DFT results

r²SCAN+rVV10 gives the (100) facet of rock-salt scandium arsenide (Fm-3m) a workfunction of 4.39 eV.
r²SCAN+U gives RaLaFe2O5 (P4/mmm) an elastic shear modulus of 70 GPa and a Young's modulus of elasticity of 179 GPa.
r2SCAN predicts that tantalum disilicide/silicon(111) has an interface energy per unit area of 1.82 J/m².
r²SCAN+rVV10 gives a nickel antimonide (10-11)/monoclinic hafnium oxide (111) stack a minimum distance across the interface d_min of 1.89 Å and an interfacial dipole of 0.226 eV.